Simulation summary

beryllium aluminum fluoride BeAlF$_5$ in C2/c by r2SCAN => theoretical density 2.91 g cm⁻³, decomposition energy ΔE$_d$ (compound minus competing phases) 5 meV per atom, cohesive energy of the solid 5.39 eV atom⁻¹
lanthanum platinum selenide LaPt$_3$Se$_4$ in Pm$\bar{3}$n by r²SCAN+rVV10 => magnetization M 0.0 μ_B/atom